Formula  Space group  System  Functional  Remark  Result
BiF₆Rb₃  Fm3̄m, No. 225  -  GGA-PBE  -  ρ 3.97 g/cc; energy relative to competing phases 27 meV/atom; E_coh per atom 3.77 eV/atom
AgCFKO₃  Pmc2₁, No. 26  -  r²SCAN  -  ρ 3.68 g/cc; E_coh per atom 4.49 eV/atom
F₇FeRe  Cm, No. 8  -  r2SCAN+U  -  ρ 4.86 g/cc
O₆TaYZr  Pc, No. 7  spin polarisation off  r²SCAN  -  enthalpy of formation -3.6 eV/atom
Gd2RuAl3  P63/mmc  -  GGA-PBE  metallic, and in good metals electrons carry most of the heat  Debye sound velocity 3.17 km s⁻¹; fastest elastic wave speed in any crystal direction 5.26 km s⁻¹; minimum acoustic velocity v_min over all propagation directions 2.62 km s⁻¹; polycrystalline specific acoustic impedance ρv_L 34.5 MRayl; κ_min (Cahill, 300 K) 0.75 W/m·K
CdZnAs4  F222  -  r²SCAN  -  net magnetization 0.0 Bohr magnetons per atom
S₃SnTi  Pnma, No. 62  -  GGA-PBEsol  -  net magnetization 0.0 Bohr magnetons per atom
SbOF  P21/m  -  GGA-PBE  -  net magnetization 0.0 Bohr magnetons per atom